DFT results

formula  space group  theory  result
Br4 Mn1 Na2  Cmmm, No. 65  a test of r²SCAN+U+rVV10's magnetic order (no splitting calculated)  HSE06 mean altermagnetic band splitting 0.000 eV
YCu4In  F-43m  DFT-PBE  ΔH_f -0.3 eV per atom
As4 Ba2 Fe3  Ibam, No. 72  DFT-r2SCAN  density 5.77 g/cm3; energy above the lowest-energy combination of other phases 45 meV atom⁻¹; E_coh 3.97 eV per atom; DOS(E_F) 0.04 per eV per atom
As1 O6 Tl2 V1  Pmc21, No. 26  DFT-r2SCAN  density 6.28 g/cm3; energy above the lowest-energy combination of other phases 14 meV atom⁻¹; E_coh 4.54 eV per atom